formula & space group & case & functional & remark & result \\
\hline
methylated a-SiO$_2$ representing SiOCH, with surface densities of 2.8 nm⁻² for Si-CH$_3$ and 1.4 nm⁻² for OH & - & reaction C3H9Si* + H2 → C3H10Si + H* at a full inhibitor layer of hexamethyldisilazane (bound by SiMe3(NHSiMe3) + H* → SiC3H9* + SiC3H11N; 0.7 per nm²), cell footprint 1.45 nm², gas pressure set to 10 Pa & transition-state theory on r²SCAN+rVV10 & this method missed its lab check on layers' densities and losses; one patch of a glass that a learned potential made; the slab may have a lower form & log10 of the net turnover frequency in s⁻¹ at 150 °C, neglecting competing reactions -28.2; log10 of the net turnover frequency in s⁻¹ at 250 °C, neglecting competing reactions -22.3; log10 of the net turnover frequency in s⁻¹ at 350 °C, neglecting competing reactions -18.3; log10 of the net turnover frequency in s⁻¹ at 450 °C, neglecting competing reactions -15.4 \\
H-passivated Ge(100)-2×1 surface made up of H–Ge–Ge–H dimers & - & band of the rock of CH3 bonded to N (the highest in wavenumber of 3 such; one mode per cell) at the reacting site after the step Ge-H* + SiMe3(NMe2) → Ge-NMe2* + SiHMe3, 1.3 nm² surface cell & r²SCAN+rVV10 & the product may have lower forms & vibrational frequency in the harmonic approximation 1252 1/cm \\
amorphous multicomponent oxide with In, Ga and Zn cations in a mole ratio of 3:2:1 & - & In atom (with a share of the trapped electrons; neighbours O at 2.16, 2.21 and 2.46 Å; nearest metal Ga at 3.00 Å; 1.43 Å from the defect) at an O vacancy (charge 0; the missing O was bonded to 3 In and 1 Ga; nearest metals In at 1.4 Å, Ga at 2.1 Å, In at 2.3 Å, In at 2.6 Å and Zn at 3.3 Å) & r²SCAN ΔSCF & not checked against measurements; a learned potential made the glass; it may ionize in a larger cell & In 3d XPS binding energy shift vs. the mean over In atoms in the defect-free film -0.40 eV \\
the gas-phase reaction Al(Me-amd)Cl2 → Al(CH3)Cl2 + CH3NCNCH3 & - & Me-amd: N,N'-dimethylacetamidinate & PBE0-D3(BJ) & a bond opens before this saddle, over an unknown barrier & transition-state imaginary frequency, given as a positive number 407 1/cm; C···C distance in the TS, breaking bond 2.106 Å; r(Al···N) of the scissile bond in the transition structure 1.842 Å; Al-C bond length in the transition state (forming bond) 2.063 Å \\
oxygen vacancy near the a-Al$_2$O$_3$/β-Ga$_2$O$_3$($\bar{2}$01) interface & - & 3.1 Å into the β-Ga2O3 from interface 2, at a site bonded to 3 Ga & hybrid DFT (HSE06) & one site in one model; this method missed its lab check & a$_{iso}$ (69Ga, atom with the most spin, q = +1) 2564.9 MHz \\
N_O in amorphous In-Ga oxide (In:Ga = 2:1) & - & O site originally coordinated by two Ga (1.85, 1.87 Å) and one In (2.30 Å), Fermi level at the CBM, referenced to ½N$_2$ and ½O$_2$ & hybrid DFT (HSE06) & a learned potential made the glass; not checked against measurements, and a related check on crystals missed; one site in one model; may include the glass's own relaxation & formation energy of the defect in the +1 charge state 5.14 eV; formation energy of the defect in the -1 charge state 4.19 eV \\
amorphous InGaZnO4 of low density (5.53 g/cm³) & - & Zn atom (bonded to 4 O at 1.93 to 2.01 Å), defect-free, quenched sample 4 & r²SCAN with semicore states & such values missed their lab check; a learned potential made the glass & nuclear quadrupole coupling constant C_Q of ⁶⁷Zn -17.5 MHz \\
one gold atom on an unsupported, defect-free monolayer of 1H-MoS$_2$ & - & - & HSE06+rVV10 on r²SCAN+rVV10 geometries & not checked against measurements & out-of-plane migration barrier through the layer from the landing site 5.64 eV \\
BN & F-43m & Zr migration by the interstitial mechanism, path: the lowest for long-range travel, charge +2 & DFT-PBEsol & not checked against measurements & ΔP$_{min}$, lowest principal value of the transition-state elastic dipole tensor less the orientational average of the ground-state one (P > 0 for expansion) -15.9 eV; intermediate principal component of the activation elastic dipole, saddle point minus orientation-averaged ground state (positive if it expands the crystal) -5.5 eV; highest principal value of the activation elastic dipole tensor (saddle point minus orientation-averaged ground state, positive for expansion) 7.7 eV \\
monoclinic HfO2 & P21/c & interstitial Hf, charge +1, spin 1/2, about C1 symmetry & DD-PBE0 on HSE06 geometries & - & total hafnium spin population 0.71 electrons; total oxygen spin population 0.29 electrons \\
gaseous Ti(OEt) & - & name: ethoxotitanium & binary-encounter-Bethe (BEB) theory on Hartree-Fock orbitals with an ωB97M-V threshold & not checked against measurements; Hartree-Fock's electronic state may differ from DFT's; a ground state's spin is unsure & electron-impact total ionization cross section (TICS) at 50 eV 10.9 Å²; electron-impact total ionization cross section (TICS) at 70 eV 11.4 Å²; electron-impact total ionization cross section (TICS) at 100 eV 11.1 Å²; electron-impact total ionization cross section (TICS) at 200 eV 8.89 Å²; electron-impact total ionization cross section (TICS) at 500 eV 5.31 Å²; electron-impact total ionization cross section (TICS) at 1000 eV 3.25 Å² \\
bare Mo(110) & - & ordered monolayer of the carboxylic acid C13H10O2 (R-COOH → RCOO* + ½ H2, R = biphenyl-4-yl), 4.77 molecules per nm², 2 per cell & r²SCAN+rVV10 on rev-vdW-DF2 geometries & this kind of calculation missed its lab check; such changes were mostly too negative & work function change upon coating -2.08 eV \\
gaseous WHCl4⁺ & - & singlet, cation of: tetrachlorohydridotungsten & ωB97M-V//ωB97X-D3(BJ) & - & electronic energy difference (triplet minus singlet) 0.42 eV \\
amorphous In-Zn oxide (In:Zn = 1:1) & - & O atom (of a hydroxyl; neighbours In at 2.12 Å (which has 5 O), In at 2.16 Å (5 O), Zn at 2.46 Å (5 O); H at 1.040 Å; 1.04 Å from the defect) at interstitial H (charge +1; as a hydroxyl; nearest metals Zn at 2.4 Å, In at 2.5 Å, Zn at 2.6 Å, In at 2.7 Å and Zn at 2.7 Å) & HSE06 ΔSCF on r²SCAN geometries & a learned potential made the glass; includes a lasting rearrangement of the glass; without the cell's charged background, about 0.2 eV higher per unit of positive charge & O 1s XPS binding energy shift vs. the mean over O atoms in the defect-free film 0.71 eV \\
wurtzite GaN alloyed with In at 16.7% of the cation sites & - & (0001) film, ε$_{xx}$ = ε$_{yy}$ = -2%, single SQS cell (Ga$_{40}$In$_8$N$_{48}$), single ferroelectric domain & DFT (r2SCAN) & not checked against measurements & elastic stiffness constant C$_{11}$ 359 GPa; elastic stiffness constant C$_{12}$ 156 GPa; elastic stiffness constant C$_{13}$ 105 GPa; elastic stiffness constant C$_{33}$ 399 GPa; elastic stiffness constant C$_{44}$ 83 GPa \\
SiClI$_3$* → SiClI$_2$* + I* on the Si-terminated (10$\bar{1}$1) surface of hexagonal MoSi$_2$ & - & - & harmonic transition-state theory on RPBE//rev-vdW-DF2 & the saddle has no imaginary mode on a rigid slab; the reactant is unbound in this method, so this means little & log10 of the forward rate coefficient in s⁻¹ at 200 °C 8.8; log10 of the forward rate coefficient in s⁻¹ at 300 °C 9.5; log10 of the forward rate coefficient in s⁻¹ at 400 °C 9.9 \\